{"formula": "the reaction MoCl5* → MoCl4* + Cl* on Mo(321) precovered with 5.4 Al per nm²", "case": "1.11 nm² cell", "xc": "rev-vdW-DF2", "remark": "this method missed its lab check on clean surfaces' barriers; the clean surface was searched harder than the layer; the clean surface's value is doubtful", "transition-state energy relative to that on the clean surface, both referenced to the gas phase [eV]": 2.20}
{"formula": "alpha-quartz SiO2", "sg": "P3221", "case": "Hf on Si's site next to interstitial F, in its lowest form at each charge", "xc": "DD-r²SCAN", "remark": "not checked against measurements", "defect relaxation volume in charge state -1 at E_F = E_VBM [Å^3]": 46.1, "defect relaxation volume in charge state -1 at E_F = E_CBM [Å^3]": 25.4, "slope of defect formation energy vs. (001) biaxial tensile strain, charge state -1, Fermi level at VBM [meV/%]": -245, "strain derivative of the defect formation energy for uniaxial stress along [100] (tensile strain positive), charge state -1, E_F at the VBM, minimum over defect orientations [meV/%]": -151, "upper limit over orientations of the formation energy vs. tensile strain slope, uniaxial stress along [100], charge -1, Fermi energy at the valence band edge [meV/%]": -63}